{"formula": "Li6VPO8", "sg": "#6", "xc": "PBE+U", "remark": "doubtful", "hole mass (harmonic mean over directions) [m_e]": 3.123}
{"formula": "ordered Sn0.5Si0.25Ge0.25O2", "sg": "#5", "xc": "PW91", "remark": "doubtful", "hole mass (harmonic mean over directions) [m_e]": 4.410}
{"formula": "GeSi2O6", "sg": "#21", "xc": "DFT-PBE", "remark": "doubtful", "hole mass (harmonic mean over directions) [m_e]": 2.663}
{"formula": "Tl2ZnI3Cl", "sg": "P21", "xc": "DFT-PBE", "hole mass (harmonic mean over directions) [m_e]": 1.012}
{"formula": "Zn2CdSn3O6", "sg": "#8", "xc": "DFT-PBEsol", "hole mass (harmonic mean over directions) [m_e]": 0.345, "energy of mixing from CdSnO2 and ZnSnO2 in the Cm structure [meV/atom]": 9.607}
{"formula": "ordered Ga0.2Al0.8As", "sg": "#44", "xc": "RPBE", "hole mass (harmonic mean over directions) [m_e]": 0.205}
{"formula": "ordered MgTe0.25Se0.75", "sg": "#215", "xc": "r2SCAN+D3(BJ)", "hole mass (harmonic mean over directions) [m_e]": 0.540}
{"formula": "arsenic(III) selenide (As2Se3)", "sg": "#12", "case": "ultrathin sheet, 2-layer slab", "xc": "DFT (LDA)", "hole mass (harmonic mean over directions) [m_e]": 0.255}